First-principles data

optB86b-vdW run on LiCu (R-3m) finished: net magnetic moment = 0.00 μB/atom